- triclinic Ba3As3P3N8O6 (P1, no. 1): PBEsol (remark: doubtful: the cell isn't fully relaxed) incompressibility 79 GPa
- orthorhombic Sc2AgGa3 (Pmm2, no. 25): HSE06 incompressibility 89 GPa
- tetragonal CaSrSb (I4/mmm, no. 139): PET-OMAD-S (machine-learned potential) incompressibility 30 GPa
- monoclinic Bi2AsSeS (C2/m, no. 12): PBEsol incompressibility 39 GPa
- Ti2NiPd (P4mm): EAM (force field) (remark: doubtful: it relaxed to a cell whose proportions differ from the given one's by over 8%) incompressibility 125 GPa
- tetragonal MgZnGeSe4 (I-4, no. 82): SevenNet-l3i5 (machine-learned potential) incompressibility 34 GPa
- orthorhombic Rh5Al3 (Cmmm, no. 65): HSE06 incompressibility 227 GPa
- orthorhombic TiSi (Cmcm, no. 63): r2SCAN incompressibility 154 GPa